DFT results

gaseous SiMe2Br⁻, singlet, anion of: bromodimethylsilicon by ωB97X-D3(BJ) -> zero-point energy 2.001 eV
gaseous SrMe⁺, singlet, cation of: methylstrontium by ωB97X-D3(BJ) -> zero-point energy 0.913 eV, ω_min (harmonic) 478 1/cm, highest harmonic vibrational frequency 3075 1/cm